1. Sn3Ge3Si2 (Fmm2): r2SCAN formation energy referenced to the P-4m2 phases of Ge3Si and Sn3Si 26.14 meV atom⁻¹
2. rhombohedral CoNiCu4 (R-3m, #166): PBEsol density of electronic states g(E) within roughly 0.4 eV on either side of the Fermi level 1.074 states/eV per atom, spin polarisation in the vicinity of the Fermi level -45.34 %, maximum site-projected spin moment 1.429 μB
3. monoclinic CdZnW2O8 (P2, #3), neutral H interstitial (H_i), 24-atom cell: LAK total magnetic moment per cell 1 μB, maximum site-projected spin moment 0.786 μB
4. GeSi3 (C2), neutral F interstitial, 24-atom cell, Si-rich: MS2 (remark: doubtful: it includes the strain energy of another functional's geometry) formation energy -1.8 eV